Computed values

compound & symmetry & theory & remark & result \\
\hline
Sc5In & Amm2 & r²SCAN & - & electrons per atom (filled shells, Sc 3d) 1.8; band centre from the Fermi level (filled shells, Sc 3d) -0.84 eV; electrons per atom (filled shells, In 5s) 1.3; band centre from the Fermi level (filled shells, In 5s) -5.61 eV; electrons per atom (filled shells, In 5p) 2.7; band centre from the Fermi level (filled shells, In 5p) -1.99 eV \\
C16H16CuN2O10 & P-1 & r2SCAN+rVV10 & - & other spins edge below the valence band top 0.35 eV; other spins edge above the conduction band bottom 0.00 eV \\
PtSr2O3 & Immm & r2SCAN shifted to the HSE06 gap & - & refractive index at long wavelengths 2.15; electronic permittivity 4.63; refractive index at 589 nm 2.24; birefringence at long wavelengths 0.037; birefringence at 589 nm 0.020; onset of direct absorption at 1 per μm 3.22 eV \\
TlErCdCl6 & P-31c & HSE & 4f levels left out & theoretical least direct gap 4.70 eV; theoretical band gap with spin-orbit coupling 4.65 eV; theoretical least direct gap with spin-orbit coupling 4.65 eV \\